First-principles data

Compound	Space group	Theory	Transverse elastic wave velocity in the polycrystal [km s⁻¹]	Debye temperature from elastic wave velocities [K]
Zn3MoN4	P21	PET-OMAD-S (machine-learned potential)	2.912	420.6